Calculated properties

Calculations on ordered Sn₀.₃Si₀.₇ (I4̄m2, tetragonal) (+3% uniaxial deformation along [110]) with r2SCAN yield an E_strained − E_unstrained of 6.394 meV atom⁻¹ and a σ (uniaxial, tension positive) of 2.928 GPa.

With GFN1-xTB (tight binding), we obtain for SiC (silicon carbide) (Cmmm, orthorhombic) (under biaxial strain of +1.6% in the (001) plane) an E_strained − E_unstrained of 5.698 meV atom⁻¹ and a ⟨σ∥⟩ (tension positive) of 3.674 GPa.

Calculations on ordered In₀.₅Ga₀.₅N (P3m1, trigonal) (-1% uniaxial deformation along [0001]) with PBEsol yield an E_strained − E_unstrained of 1.195 meV atom⁻¹ and a σ (uniaxial, tension positive) of -2.584 GPa.

With optB88-vdW, we obtain for SrCaSb4 (P-1) (+1% biaxial strain in the (001) plane) an E_strained − E_unstrained of 1.427 meV atom⁻¹ and a ⟨σ∥⟩ (tension positive) of 0.731 GPa.

With GFN1-xTB (tight binding), we obtain for ordered Si₀.₅Ge₀.₁₂₅Sn₀.₃₇₅ (R3m, rhombohedral) (under biaxial strain of +2% in the (0001) plane) an E_strained − E_unstrained of 5.471 meV atom⁻¹ and a ⟨σ∥⟩ (tension positive) of 1.628 GPa.

Calculations on BaCu₂HfS₄ (I222, orthorhombic) (-2.4% uniaxial deformation along [100]) with PBEsol yield an E_strained − E_unstrained of 2.848 meV atom⁻¹ and a σ (uniaxial, tension positive) of -1.662 GPa.

With PBEsol, we obtain for CaO₂ (calcium peroxide) (C2/c, monoclinic) (+3% uniaxial deformation along [010]) an E_strained − E_unstrained of 4.288 meV atom⁻¹ and a σ (uniaxial, tension positive) of 3.764 GPa.

With r2SCAN, we obtain for Li7TaO6 (R3) (-2.25% biaxial strain in the (11-20) plane) an E_strained − E_unstrained of 5.819 meV atom⁻¹ and a ⟨σ∥⟩ (tension positive) of -4.544 GPa.

Calculations on NbAs₂ (niobium diarsenide) (C2/m, monoclinic) (under biaxial strain of +3% in the (100) plane) with N12 yield an E_strained − E_unstrained of 24.21 meV atom⁻¹ and a ⟨σ∥⟩ (tension positive) of 7.434 GPa.

Calculations on Al2GeTe (I-42d) (+1.5% shear strain between [100] and [001]) with optPBE-vdW yield an E_strained − E_unstrained of 0.698 meV atom⁻¹ and a shear stress τ of 0.543 GPa.

Calculations on Na₂BeGeSe₃S (P1, triclinic) (under biaxial strain of +0.75% in the (001) plane) with PET-OMat-S (machine-learned potential) yield an E_strained − E_unstrained of 0.557 meV atom⁻¹ and a ⟨σ∥⟩ (tension positive) of 0.515 GPa.

Calculations on h-boron nitride (-1.5% uniaxial deformation along [11̄00]) with LDA yield an E_strained − E_unstrained of 5.331 meV atom⁻¹ and a σ (uniaxial, tension positive) of -13.10 GPa.